Calculated properties

Formula  Space group  System  Functional  Result
ScAuAg intermetallic  -  film, in (110) orientation,, film thickness ~7 Å  HISS  WF 4.12 eV
yttrium gallium silicide (Y3GaSi3)  Imm2  -  v2-sregTM  density of states within about 0.4 eV of the Fermi energy 0.447 states/eV per atom
IrNiCu2Ag3 intermetallic  Cm  -  LDA  density of states within about 0.4 eV of the Fermi energy 0.795 states/eV per atom
ScAgZn2  F-43m  Mg substituting for Ag, 1 in 8  r2SCAN  lattice parameter a 6.436 angstrom; average distance from the dopant site to its 8 nearest neighbors 2.829 angstrom; lattice volume change on a per-atom basis 0.520 %
Ru5Rh7 intermetallic  P2/m  neutral He_i, supercell of 24 atoms, under ruthenium-rich conditions  r²SCAN+rVV10  energy of formation 5.30 eV
γ-TiAl  P4/mmm  K substituting for Ti, 1 in 16  r²SCAN+SOC  density of states within about 0.4 eV of the Fermi energy 0.816 states/eV per atom
L21 ErAu2In  -  -  r2SCAN  density of states within about 0.4 eV of the Fermi energy 1.250 states/eV per atom; spin polarisation of the electronic states near the Fermi level -71.08 %; largest atomic spin magnetic moment 2.865 μ_B
Zn5S2SeTe2  I-4m2  neutral Se_i, 30 atoms/cell  HSE06  calculated widest gap in the density of states around E_F 2.177 eV; calculated ε(lowest unoccupied) − ε(highest occupied) 2.177 eV